Calculated properties

Sn7Ge4Si (P3m1), +2.4% biaxial strain in the (0001) plane
functional: r2SCAN+rVV10
density of states within about 0.4 eV of the Fermi level: 0.101 states/eV per atom